{"compound": "Nb2RuNiSn2", "space_group": "I-42d", "method": "r2SCAN+rVV10", "electron effective mass [m_e]": 0.70}